formula  case  method  remark  result
a-Si₃N₄ whose surface holds 4.3 F and 4.3 NH per nm²  C atom (bonded to H and 2 C; one of 3 alike) of intact adsorbed pyridine, adsorption density 0.86 nm⁻²  r2SCAN ΔSCF on r2SCAN+rVV10 geometries  its lab check passed, but had no case like this; one small patch, and a learned potential made the glass; the surface is metastable, as it has a lower form; less sure, as electrons probably drifted into a level that the hole pulls down  C 1s core-level binding energy (CLBE, from the surface's pre-adsorption vacuum level, aligned to one measured peak) 291.20 eV
α-cristobalite SiO₂(101) slab with single (Q3) silanols at a coverage of 4.9 nm⁻²  C atom (in a molecule with no bond to the surface; bonded to 3 C and Ir) of intact adsorbed (1,5-cyclooctadiene)(ethylcyclopentadienyl)iridium, adsorption density 0.61 nm⁻²  PBEsol ΔSCF on r2SCAN+rVV10 geometries  its lab check passed, but had no case like this  C 1s core-level binding energy (CLBE, from the surface's pre-adsorption vacuum level, aligned to one measured peak) 290.51 eV
amorphous HfO2 with 6.7 OH per nm²  C atom (bonded to 3 H and N; one of 10 alike) of intact adsorbed Ta(NMe2)5, coverage 0.84 per nm²  HSE06 ΔSCF on r2SCAN+rVV10 geometries  its lab check passed, but had no case like this; one small patch, and a learned potential made the glass; a bond of the surface opens  C 1s core-level binding energy (CLBE, from the surface's pre-adsorption vacuum level, aligned to one measured peak) 290.08 eV
Al₂O₃(11̄02) (α phase, hydroxylated, terminal OH: 4.1 nm⁻², bridging OH: 4.1 nm⁻²)  C atom (bonded to H and 2 C; 3.2 Å above the adsorbate-free surface's top heavy atom) of intact adsorbed pyridine, adsorption density 0.82 nm⁻²  r2SCAN ΔSCF on r2SCAN+rVV10 geometries  -  C 1s core-level binding energy (CLBE, from the surface's pre-adsorption vacuum level, aligned to one measured peak) 290.61 eV
hydroxylated hexagonal La2O3(0001), with 10.0 OH per nm²  C atom (bonded to H and 2 C; one of 3 alike) of intact adsorbed pyridine, coverage 0.83 per nm²  PBEsol ΔSCF on r2SCAN+rVV10 geometries  its lab check passed, but had no case like this; one of several forms of this termination; the surface is metastable, as it has a lower form; a little less sure, as it converged slowly  C 1s core-level binding energy (CLBE, from the surface's pre-adsorption vacuum level, aligned to one measured peak) 289.86 eV
clean m-ZrO₂(1̄11)  C atom (in C9H21O3Ti; bonded to 3 H and C; one of 6 alike) of reacted Ti(OiPr)4 (split into C9H21O3Ti (on O and Zr) and C3H7O (on Zr)), adsorption density 0.56 nm⁻²  HSE06 ΔSCF on r2SCAN+rVV10 geometries  its lab check passed, but had no case like this; other products may be lower  C 1s core-level binding energy (CLBE, from the surface's pre-adsorption vacuum level, aligned to one measured peak) 290.02 eV
clean (101̄0) surface of wurtzite ZnO  C atom (in C9H21O3Ti; bonded to 3 H and C; C-C 1.51 Å; one of 4 alike) of the adsorbed product of the step Ti(OiPr)4 → Ti(OiPr)3* + OiPr*, adsorption density 0.75 nm⁻²  r2SCAN ΔSCF on r2SCAN+rVV10 geometries  its lab check passed, but had no case like this; the product may have lower forms  C 1s core-level binding energy (CLBE, from the surface's pre-adsorption vacuum level, aligned to one measured peak) 289.97 eV
pristine Cu(111)  C atom (bonded to 3 H and C) of intact adsorbed BuPO3H2, adsorption density 0.67 nm⁻²  PBEsol ΔSCF on r2SCAN+rVV10 geometries  its lab check passed, but had no case like this  C 1s BE (vs. E_F, one-point calibration to experiment) 284.42 eV